Simulation summary

At the PBE level, Ti3Mo3Si4 [Amm2, orthorhombic] shows a density of states within about 0.2 eV of the Fermi level of 0.752 states/eV per atom. At the vdW-DF2 level, ordered Cs0.5Na0.5LiCl3 [P4/mmm, tetragonal] (P = 4.5 GPa) shows a density of states within about 0.2 eV of the Fermi level of 1.321 states/eV per atom. According to r2SCAN, AuAlO2 [R-3m, rhombohedral] (remark: doubtful) has a density of states within about 0.2 eV of the Fermi level of 0.034 states/eV per atom. At the LDA (VWN) level, TiVC2 [R-3m, rhombohedral] ([1-100]–[0001] shear strain: +2.25%) shows a density of states within about 0.2 eV of the Fermi level of 0.422 states/eV per atom and a mean Fermi velocity of 4.014 10⁵ m/s. At the PBEsol level, FeCo2Pt [Pmm2, orthorhombic] (+2.4% strain along the [010] axis, no transverse cell relaxation) shows a density of states within about 0.2 eV of the Fermi level of 0.941 states/eV per atom, a spin polarisation near the Fermi level of -61.06 %, a largest spin moment on one atom of 2.737 μB, an energy relative to the unstrained cell of 8.339 meV/atom and a uniaxial stress, positive in tension of 9.124 GPa. At the PBEsol level, Pd3PtAl3Ge [R3, rhombohedral] (+0.8% isotropic strain within the (0001) plane) shows a density of states within about 0.2 eV of the Fermi level of 0.233 states/eV per atom, an energy relative to the unstrained cell of 1.499 meV/atom and a mean in-plane stress, positive in tension of 2.078 GPa. At the PBE level, ordered Ge0.5Si2Sn0.5C2 [Imm2, orthorhombic] (remark: doubtful: the k-mesh, or the interpolation on it, may be too coarse) shows a density of states within about 0.2 eV of the Fermi level of 0.141 states/eV per atom. At the PBEsol level, Cr2CN [P-6m2, hexagonal] (-1.2% isotropic strain within the (10-10) plane) shows a density of states within about 0.2 eV of the Fermi level of 0.450 states/eV per atom, an energy relative to the unstrained cell of 6.742 meV/atom and a mean in-plane stress, positive in tension of -11.39 GPa. At the PBE level, HfTa3 [Cmmm, orthorhombic] (uniaxial strain ∥ [001]: -1.5%) shows a density of states within about 0.2 eV of the Fermi level of 1.477 states/eV per atom. At the PBEsol level, Heusler MnCo2Ga shows a density of states within about 0.2 eV of the Fermi level of 0.543 states/eV per atom, a mean Fermi velocity of 1.920 10⁵ m/s, a spin polarisation near the Fermi level of 76.16 %, a shear modulus (Hill average) of 95.98 GPa, a Young's modulus (Hill average) of 251.2 GPa and an elastic constant C11 of 278.1 GPa. At the rev-vdW-DF2 level, Ag2CuIn [P3m1, trigonal] ((0001) biaxial strain, ε∥ = +1.5%, ε⊥ = 0) (remark: doubtful: the k-mesh, or the interpolation on it, may be too coarse) shows a density of states within about 0.2 eV of the Fermi level of 0.308 states/eV per atom. According to PBE, TaW2CN2 [Amm2, orthorhombic] has a density of states within about 0.2 eV of the Fermi level of 0.333 states/eV per atom.